* Pt-Ni-Al compound Pt$_{2}$NiAl$_{3}$ (R3m), gallium-for-aluminum substitution (Ga$_\text{Al}$) (site 1 of 3), substitution level 1/12: PBEsol+SOC density of states within about 0.4 eV of the Fermi level 0.515 states/eV per atom
* rubidium indium bismuth hydride (RbInBiH) (R3m), neutral missing bismuth atom (v$_\text{Bi}$), 32 atoms per supercell: N12 (remark: doubtful) net spin moment of the cell 0.316 μB, largest spin moment on one atom 0.023 μB
* Y-Ni-Al compound Y$_{3}$Ni$_{6}$Al$_{2}$ (Im$\bar{3}$m), zinc-for-aluminum substitution (Zn$_\text{Al}$), substitution level 1/8: DFT-r2SCAN lattice constant a 8.875 Å, mean distance from the doped site to its 6 nearest neighbours 2.472 Å, change in volume per atom -0.210 %
* spinel GeCu$_{2}$O$_{4}$ (I4$_{1}$/amd), silicon-for-germanium substitution (Si$_\text{Ge}$), substitution level 1/4: DFT-r2SCAN calculated widest gap near the Fermi level 0.947 eV, calculated gap between filled and empty levels 0.947 eV
* Ti$_{2}$Cr$_{2}$C$_{3}$N (R$\bar{3}$m), (11$\bar{2}$0) surface plane, thickness t = 5.9 Å: DFT-HSE06 (remark: doubtful: it includes the strain energy of another functional's geometry) surface energy 2.66 J/m2
* Zr-Ir-In compound ZrIr$_{2}$In (I4/mmm), (100) surface plane, thickness t = 4.3 Å: DFT-r2SCAN surface energy 1.94 J/m2
* Cr2Ta2C3 (P-1), neutral He interstitial, 35-atom cell, from the pure elements: MACE-MPA-0 (machine-learned potential) (remark: doubtful) formation energy 0.31 eV
* Nb-Pd compound Nb$_{8}$Pd (Fmmm): r²SCAN+SOC density of states within about 0.2 eV of the Fermi level 0.921 states/eV per atom
* sodium nickel lead oxide (Na$_{2}$NiPbO$_{4}$) (P2/m), fluorine-for-oxygen substitution (F$_\text{O}$) (next to 3 Na, 2 Ni and 1 Pb), x_F = 12.5%: DFT-HSE06 (remark: doubtful) calculated widest gap near the Fermi level 0.487 eV
* MnAu2Ag (I-4m2), (100) surface, 8.0 Å film: TASK (remark: doubtful) density of states within about 0.2 eV of the Fermi level 0.351 states/eV per atom, spin polarisation near the Fermi level -31.10 %
* Sc-Nb-Co compound ScNbCo$_{2}$ (P4/mmm), (110) surface plane, thickness t = 6.4 Å: DFT-PBEsol surface energy 1.77 J/m2
* SrAu2ZnGa (I-4m2): DFT-HSE06 density of states within about 0.4 eV of the Fermi level 0.406 states/eV per atom